compound	symmetry	case	theory	remark	result
HfBi2Cu2O4Se2	I4/mmm, no. 139	-	r2SCAN	-	unit-cell edge length a 3.752 angstrom; length of lattice vector c 23.88 angstrom; density ρ 9.341 g/cm3; avg. NN distance rNN 2.343 angstrom; average distance d_avg from Se to the 4 nearest atoms 2.494 angstrom
Al2FeB2	P4/mbm, no. 127	Ge on the Al site (Ge_{Al}), 1-in-16 replacement	PBEsol	-	unit-cell edge length a 5.486 angstrom; length of lattice vector c 3.153 angstrom; average nearest-neighbor distance at the 10-coordinate dopant site 2.381 angstrom; relative change in mean atomic volume 0.444 %
WTaN2	P3m1, no. 156	-	r2SCAN	-	unit-cell edge length a 3.038 angstrom; length of lattice vector c 12.38 angstrom
Ba8Pd3Cu	R-3m	-	r2SCAN	-	unit-cell edge length a 9.266 angstrom; length of lattice vector c 22.75 angstrom
Ca4Sb2S	I-42d, no. 122	Te on the Sb site (Te_{Sb}), 1-in-8 replacement	HSE06	-	unit-cell edge length a 9.133 angstrom; length of lattice vector c 9.767 angstrom; average nearest-neighbor distance at the 8-coordinate dopant site 3.312 angstrom; relative change in mean atomic volume 2.220 %
Pb4S2SeTe	Pm, no. 6	-	r²SCAN+rVV10	-	unit-cell edge length a 4.391 angstrom; cell length b 4.338 angstrom; length of lattice vector c 12.35 angstrom
MnAgO2	C2/m, no. 12	-	HSE06	not the ground state	unit-cell edge length a 5.673 angstrom; cell length b 2.898 angstrom; length of lattice vector c 6.342 angstrom; density ρ 6.360 g/cm3; avg. NN distance rNN 1.963 angstrom; cell angle beta (conventional cell) 102.7 deg
AlBiF6	R-3, no. 148	-	r2SCAN	-	unit-cell edge length a 5.199 angstrom; length of lattice vector c 14.19 angstrom
Zn2Ni3Ti	P-3m1, no. 164	Co on the Ni site (Co_{Ni}) (next to 1 Ti and 7 Zn), doped with 4.17% cobalt	r2SCAN	-	unit-cell edge length a 4.091 angstrom; length of lattice vector c 9.972 angstrom; average nearest-neighbor distance at the 8-coordinate dopant site 2.490 angstrom; relative change in mean atomic volume -0.103 %
Li2MnTeO6	R3	Nb substituting for Te, 1 in 4	r2SCAN	-	unit-cell edge length a 4.991 angstrom; length of lattice vector c 13.13 angstrom; average nearest-neighbor distance at the 6-coordinate dopant site 1.977 angstrom; relative change in mean atomic volume 0.767 %
ZrTeS4	Pmn2_1, no. 31	Br on the S site (Br_{S}) (site 1 of 4), 1-in-16 replacement	rev-vdW-DF2	-	unit-cell edge length a 3.725 angstrom; cell length b 6.603 angstrom; length of lattice vector c 11.78 angstrom; average nearest-neighbor distance at the 3-coordinate dopant site 2.859 angstrom; relative change in mean atomic volume 1.404 %
manganese distannide	I4/mcm, no. 140	Ir on the Sn site (Ir_{Sn}), 1-in-16 replacement	r2SCAN	-	unit-cell edge length a 6.685 angstrom; length of lattice vector c 5.606 angstrom; average nearest-neighbor distance at the 15-coordinate dopant site 3.200 angstrom; relative change in mean atomic volume -2.571 %
RuCrNb2	P4/mmm, no. 123	-	r2SCAN	-	unit-cell edge length a 3.113 angstrom; length of lattice vector c 6.266 angstrom; density ρ 9.269 g/cm3; avg. NN distance rNN 2.684 angstrom; separation of the closest pair of atoms 2.665 angstrom
yttrium fluoroselenide	P-6m2, no. 187	As on the Se site (As_{Se}), doped with 5.56% arsenic	r2SCAN	-	unit-cell edge length a 3.970 angstrom; length of lattice vector c 4.025 angstrom; average nearest-neighbor distance at the 12-coordinate dopant site 3.065 angstrom; relative change in mean atomic volume 0.237 %
ScTi5N6	C2/m	-	r2SCAN	-	unit-cell edge length a 5.229 angstrom; cell length b 9.059 angstrom; length of lattice vector c 5.234 angstrom
Ag3CuO2	R-3m	Hg substituting for Cu, 1 in 4	r2SCAN	-	unit-cell edge length a 6.917 angstrom; length of lattice vector c 7.519 angstrom; average nearest-neighbor distance at the 2-coordinate dopant site 2.107 angstrom; relative change in mean atomic volume 4.390 %